Calculated properties

With RPBE//rev-vdW-DF2, we obtain for the reaction Ru(Me-amd)2(CO)2* → Ru(Me-amd)2(CO)* + CO* on Al-terminated RuAl(100) precovered with 2.5 CH3 per nm² (1.61 nm² cell, Me-amd: N,N'-dimethylacetamidinate) (remark: the barrier may be far too high, as the path may not begin at the reactant's lowest pose; the saddle has no imaginary mode on a rigid slab; DFT didn't follow the whole path) an intrinsic activation energy of the surface step, from the adsorbed reactant of 1.55 eV and a change in transition-state energy from the clean surface, with both energies relative to the gas of 0.35 eV.